Computed values

Within r²SCAN, CrMn (P4/mmm) is found to have a bulk elastic modulus of 92 GPa.